MoNb2CN2 in P3m1, No. 156, point defect Hf(Nb) (next to 3 C and 3 N), 1 in 8
functional: AM05
remark: doubtful: it includes the strain energy of another functional's geometry
substitutional energy: -0.22 eV